Simulation summary

Ag2PbGeS4 in Pmn21 | DFT (r2SCAN) | volume per atom: 24.2 Å³ per atom
ThZr5Pt3 in Fmm2 | DFT (r2SCAN) | heat of formation: -0.80 eV atom⁻¹
strontium thioaluminate (SrAl2S4) in Cccm | DFT (r2SCAN) | mass per unit volume: 2.70 g/cc | decomposition energy (negative if stable): 9 meV per atom | atomization energy per atom: 4.66 eV atom⁻¹
TiHgB in Cmcm | DFT (PBE) | net magnetic moment μ: 0.00 μ_B/atom